crystal	symmetry	case	functional	remark	surface energy [J/m2]
GeLa₃Se₂	Immm, no. 71	(105) face	DFT (r2SCAN)	-	0.7
V3O	C2/m	(010) surface	DFT (PBEsol)	-	2.4
C₁₈CuK₁₇N₁₈O₁₈	C2, no. 5	(111) face	DFT (r2SCAN)	-	0.3
In₂MgS₄	I4̄2m, no. 121	(110) face	DFT (r2SCAN)	perhaps lowered by a distortion	0.5
FGa₃MnNb₁₂O₃₅	P1, no. 1	(11̄0) face	DFT (r2SCAN)	-	0.7
W3NiB3	Cmcm	(113) surface, no spin	DFT (r2SCAN)	-	3.0
Ag₂BGaO₄	I4̄, no. 82	(210) face	DFT (r2SCAN)	-	0.9
MgMo₂O₄	Fd3̄m, no. 227	(311) face	r²SCAN+U	may be polar	1.8